Computed values

Y4Ru6SiGe9 in P1, middle pair | r2SCAN | shortest distance between the two Si atoms: 3.674 Å
BaIrCu(100) in C2/m, film 21.2 angstroms in thickness | r²SCAN+SOC (remark: doubtful: it includes the strain energy of another functional's geometry) | surface energy: 0.60 J/m2
CoNi2Cu in I4/mmm | PBEsol+SOC | density of states within about 0.2 eV of the Fermi level: 1.142 states/eV per atom | largest spin moment on one atom: 1.653 μB | largest orbital moment on one atom, in size: 0.070 μB
Mg3YCu8 in Cm | LDA | density of states within about 0.4 eV of the Fermi level: 0.451 states/eV per atom
Pd9AgZn2 in P4/mmm | vdW-DF2 | density of states within about 0.4 eV of the Fermi level: 0.855 states/eV per atom
YPd2Sb in P63/mmc, (11-20) surface, 11.3 Å film | PBEsol | density of states within about 0.2 eV of the Fermi level: 0.595 states/eV per atom
HfPt2S3Se3 in P3m1, P substituting for S (site 1 of 3), 1 in 12 | rVV10 | substitution energy: 0.63 eV
IrP2 in P21/c | evGW0@r²SCAN | onset of strong absorption (10 per μm): 2.429 eV | reflectance at 589 nm: 39.05 % | refractive index at 589 nm: 4.330 | extinction coefficient at 589 nm: 0.059 | refractive index at 193 nm: 2.377 | extinction coefficient at 193 nm: 2.703
Ca5ZnO6(010) in C2/m, film 14.9 angstroms in thickness | HISS | theoretical smallest direct gap: 3.615 eV
ordered Ta0.375Nb0.625N in P-6m2 | r2SCAN | energy of formation: -1.29 eV/atom
Ba4As in I4/m, neutral interstitial barium, 25-atom cell, Ba-rich growth conditions | PBEsol | defect formation energy: 1.28 eV
Mg2MnIr5B2 in P4/mbm, Pd substituting for Ir (4-fold site), 1 in 20 | MS1 (remark: not the ground state; doubtful: it includes the strain energy of another functional's geometry) | substitution energy: 0.24 eV
TiGa2, (001)-oriented film, thickness ≈ 12 Å, Ge substituted for the outermost Ga | HSE06 | work function: 3.89 eV
Zr4Ru5Ga in P4/mmm, neutral antisite zirconium on the ruthenium sublattice (site 1 of 3), supercell size: 40 atoms | PBEsol | density of states within about 0.4 eV of the Fermi level: 0.484 states/eV per atom
double perovskite Ca2AlTaO6 | RS-DDH | theoretical widest gap near the Fermi level: 6.693 eV | theoretical gap between filled and empty levels: 6.693 eV
Pd12Ag3Cu in P4/mmm, neutral Ag vacancy (site 1 of 2), 32-atom cell | PBEsol | density of states within about 0.4 eV of the Fermi level: 1.010 states/eV per atom
Hf5Pt3 in I4/mcm, neutral antisite platinum on the hafnium sublattice (4-fold site), supercell size: 32 atoms | r2SCAN | mean outward shift of the defect site's first shell of neighbours: 0.023 Å | largest shift of a host atom: 0.158 Å
GeSi8C in Cm | r2SCAN | energy of formation: 0.12 eV/atom
Y2NbIr3 in P63/mmc, gadolinium substituting for yttrium, 1 out of 12 | PET-OMat-S (machine-learned potential) | substitution energy: 0.13 eV
Ti5Ru6As, (001) film, about 13 Å thick (on the ordered crystal's own axes), with V for the outermost Ti | r2SCAN (remark: doubtful) | work function: 4.62 eV
TaNb2WS8 in Imm2, neutral antisite tungsten on the niobium sublattice, supercell size: 24 atoms | r²SCAN+D3(BJ) | mean outward shift of the defect site's first shell of neighbours: -0.042 Å | largest shift of a host atom: 0.067 Å
Ag4Al3 in R3m, neutral antisite silver on the aluminum sublattice (site 2 of 3), 28-atom cell, Al-rich growth conditions | r2SCAN | defect formation energy: 0.37 eV
SrBiNO5 in P1, neutral oxygen vacancy (site 6 of 6), supercell size: 32 atoms | DD-r²SCANH+SOC | theoretical widest gap near the Fermi level: 4.822 eV | theoretical gap between filled and empty levels: 4.822 eV
FeZn(110) in P4/mmm, film 5.4 angstroms in thickness | HSE06 (remark: doubtful: the cells may be in different spin or electronic states, so their differences needn't come from the stated change) | density of states within about 0.2 eV of the Fermi level: 0.228 states/eV per atom | spin polarisation near the Fermi level: 3.59 % | largest spin moment on one atom: 3.213 μB